First-principles data

SrIn2SnO6 (space group R3) by HSE06 → calculated bandgap 2.90 eV
TiGeO4 (space group P2/c) by HSE06 → calculated bandgap 4.01 eV
BeTiO3 (space group R-3) by r2SCANh → calculated bandgap 4.46 eV
Ta4GaC4 (space group I4/m) by PBEsol → calculated bandgap 0.00 eV
LiTiPtTl (space group F-43m) by HSE06 → calculated bandgap 1.23 eV
LaPdO2 (space group I4/mcm), no spin by r2SCAN → calculated bandgap 0.00 eV
Cs4SCl2 (space group Cmmm) by DD-r2SCANH with spin-orbit coupling → calculated bandgap 3.78 eV
Ba4MgSnNb2O12 (space group R-3m) by HSE06 → calculated bandgap 5.02 eV